Simulation summary

RPBE//rev-vdW-DF2 predicts that the surface reaction CHCCO_ads → CHC_ads + CO_ads over Rh(100) has an activation energy from the adsorbed reactant of 0.41 eV.
harmonic transition-state theory on RPBE//rev-vdW-DF2 gives the reaction Ti(N(CH3)2)2Cl2* → Ti(N(CH3)2)Cl2* + N(CH3)2* on Al-terminated γ-TiAl(110) precovered with 7.3 Cl per nm² (A = 1.37 nm²) (remark: the layer has a lower arrangement that the search missed; the surface itself rearranges; counts from the reactant's rearranged layer; the top may be too high, as its layer is in a higher form than the reactant's; the search may have missed a lower arrangement of the layer; may include a further rebuilding of the surface; the layer is metastable; any barrier to entering the layer is left out; may be too fast, as any rise to the separated fragments isn't counted) a log10 of the reactive sticking coefficient at 300 °C, neglecting site blocking by the layer of -35.4.
r²SCAN-D4/SMD//B3LYP-D4 predicts that Sn–O bond cleavage in Sn(OH)3-OSn(OH)3 (a cluster model of SnO2) by HF2⁻ in aqueous solution (no added explicit water, 1 mol L⁻¹ etchant, pathway initiated by coordination of the incoming group at the metal) (remark: this method missed its lab check; includes the metal's uptake of water; the metal may hold too few waters; with so few waters the separated reactants lie too high, so the etchant seems too reactive; forms with a further bridge, which can be much lower, were left out) has a Gibbs free energy at 25 °C of the 3rd intermediate (bond uncleaved, newly coordinated non-aqua ligand on the metal) minus that of the isolated reactants of -103.4 kJ mol⁻¹ and a free energy of the Sn–O bond-breaking transition state TS4 relative to the isolated reactants at 25 °C of -61.3 kJ mol⁻¹.
TASK on r²SCAN geometries gives MgZnO2 (Pmc21) with W on 3.12% of the Mg sites (6.6×10²⁰ cm⁻³) (ordered alloy, periodic array of neutral dopants, at the undoped r2SCAN lattice, site symmetry m, no spin-orbit coupling) (remark: not checked against measurements; another form is close in energy, and other methods may prefer it) an ε̄_d(min) − EV of the W d level in the conduction band, minority spin of 5.75 eV, a bottom of the minority-spin tungsten d level in the conduction band above the valence band edge of 5.11 eV, a top of the minority-spin W d-derived conduction-band states, measured from the valence band maximum of 6.25 eV, an occupation of the minority-spin W d state in the CB of 0.0 % and a W site projection of the spin-minority W d-derived conduction-band state of 63 %.
HSEsol predicts that Ta on Zr's site next to Y on Zr's site in monoclinic ZrO2 (P21/c) (in its lowest form at each charge) (remark: the supercell may bias an open shell's anisotropy; not checked against measurements) has a P_min (q = -1, EF at VBM), lowest principal value of the elastic dipole tensor Pij (P > 0 for expansion) of 3.3 eV, a median eigenvalue of Pij for q = -1 and EF = Ev (positive = lattice expansion) of 4.0 eV and a largest elastic dipole eigenvalue at charge -1, Fermi energy at the valence-band maximum (positive if the lattice expands) of 8.6 eV.
DFT (r2SCAN) gives InAlP2 in the P-4m2 structure with 12.5% Mg occupancy of the Al sublattice (1.4×10²¹ cm⁻³) (neutral dopants arranged periodically in an ordered alloy, cell fixed to the undoped r2SCAN cell) (remark: the same calculation in HSE06 missed its lab check) a change in conductivity effective mass on including SOC (pristine host, rigid-band model, same hole density) of 4 %.
r²SCAN+rVV10 gives a substitutional fluorine impurity at the sulfur site (F_S) in galena (PbS) a fluorine Bader net charge at a total defect charge of +1 of -0.82 e.
DFT (r2SCAN) gives an In atom (bonded to 4 O; 3.81 Å from the defect) at an O vacancy holding two H (charge 0; as two H on metals; the missing O was bonded to 2 In and 2 Ga; nearest metals Ga at 2.2 Å, Ga at 2.2 Å, In at 2.3 Å, In at 2.8 Å and In at 3.4 Å) in a-In-Ga-O (cation ratio In:Ga = 1:1) (remark: such values missed their lab check, which had only other elements; a learned potential made the glass; the sign means little, as η is near 1) a ¹¹⁵In quadrupolar coupling constant C_Q of 231 MHz and an asymmetry ηQ of the quadrupole coupling tensor of 0.91.
ωB97M-V//r²SCAN+rVV10 gives the ligand transfer F* + SiHCl(CH3)2 → Cl* + SiHF(CH3)2, which hands Cl to a top Hf atom (originally bonded to 5 F and 1 O) on non-crystalline HfO2 with 6.7 F atoms per square nanometre (cell area 1.19 nm²) (remark: not checked against measurements; one patch of a glass that a learned potential made; the surface is metastable, as it has a lower form) an energy of the deepest minimum found relative to the separated reactants of -1.31 eV and an energy of the separated products relative to the most strongly bound state found of 1.15 eV.
PBEsol on HSE06 geometries gives La on Zr's site next to N on O's site in HfZrO4 (Pc) (polar orthorhombic phase, Hf and Zr in alternate (001) planes, charge +1, spin 1/2, on the O site with 2 Hf and 2 Zr at a mean 2.19 Å, about C1 symmetry, nucleus: Hf with 7 O at 1.99 to 2.45 Å and 1 N at 2.14 Å, 2.14 Å from the atom with the most spin) an atomic spin population (Voronoi partitioning) of -0.002 electrons.
PBEsol on r²SCAN geometries gives a substitutional manganese impurity at the silicon site (Mn_Si) in Ni2Si (#62) (remark: not checked against measurements) a solution energy of Mn relative to bulk Mn and bulk Si of 1.82 eV.
DFT (LDA) predicts that monoclinic Hf0.5Zr0.5O2 of space group P21/c doped with Gd (6.25% of cation sites) and Ti (3.12% of cation sites), compensated by vacancies on 1.56% of O sites (no applied stress, one SQS realization with cell contents Zr15Hf14Gd2TiO63) has a mean static k value at fixed strain of 18.6, a smallest principal component of the clamped static dielectric tensor of 15.8, an intermediate principal static dielectric constant at constant strain of 19.1 and a largest principal static relative permittivity ε^S of 21.0.
harmonic transition-state theory on RPBE//rev-vdW-DF2 predicts that the reaction Cu(P(CH3)3)(Cp)* → Cu(cyclo[CCHCHCHCH])(P(CH3)3)* + H* on Al-terminated θ-CuAl2(001) precovered with 6.0 C2H5 per nm² (A = 1.83 nm²) (remark: the surface itself rearranges; it may split as it lands; the barrier may be too high, as the path starts above the reactants' lowest state; the layer rearranges into a higher form than its reference, and a lower one may exist; the search may have missed a lower arrangement of the layer; may be too fast, as any rise to the separated fragments isn't counted; the reactant is unbound in this method, so this means little) has a log10(kf/s⁻¹) at 200 °C of -29.2, a log10(kf/s⁻¹) at 300 °C of -22.0 and a log10(kf/s⁻¹) at 400 °C of -16.9.
DFT (r2SCAN) gives an In atom (bonded to 5 O; 2.97 Å from the defect) at an O vacancy with one H 3.9 Å away (charge +1; as H on metal; the missing O was bonded to 1 In and 3 Zn; the metals nearest to the vacant site are Zn at 2.0 Å, Zn at 2.1 Å, Zn at 2.4 Å, In at 2.5 Å and In at 3.0 Å) in amorphous In-Ga-Zn-O (In:Ga:Zn = 3:1:1) (remark: not checked against measurements; a learned potential made the glass; without the cell's charged background, about 0.2 eV higher per unit of positive charge; with the core hole its sign may differ) an initial-state indium 1s core-electron binding energy minus its mean value in the film without defects of 0.06 eV and an In 1s binding energy shift without final-state effects, relative to the same atom in the absence of the defect of 0.24 eV.
r²SCAN + T-matrix and Boltzmann transport predicts that an interstitial tungsten atom (W_i) in c-BN (charge q = 0, n_def = 1×10²⁰ cm⁻³) (remark: this method missed its lab check) has a thermal conductivity (lattice part, 200 K) of 190 W/mK, a thermal conductivity (lattice part, 400 K) of 144 W/mK and a thermal conductivity (lattice part, 600 K) of 140 W/mK.
r²SCAN-D4/SMD//B3LYP-D4 gives Al–N bond cleavage in Al(NH2)2(NH3)-NHAl(NH2)2(NH3) (a cluster model of AlN) by F⁻ in aqueous solution (with 3 extra explicit water molecules and 1 M etchant, route where the new group first attaches to the metal) (remark: this method missed its lab check; the metal has fewer neighbors than in many solids, so may react far more easily than its film; the metal may hold too few waters; ωB97M-V's barriers on metals are below measured ones; forms with a further bridge, which can be much lower, were left out) a Gibbs energy of activation at 25 °C taken as the largest increase from the reactants or any preceding minimum of 63.8 kJ mol⁻¹ and a decadic logarithm of the Eyring–Polanyi rate per bond in s⁻¹ at 25 °C with etchant at 1 mol dm⁻³ of 1.6.